Calculated properties

Within HSE06, Au2Cu2SnBi [I4mm] (remark: doubtful: it includes the strain energy of another functional's geometry) is found to have an E_form of -0.05 eV per atom. Within HSE06, monoclinic NaGeF₂Br [P2₁/m, No. 11] is found to have an E_form of -1.95 eV per atom.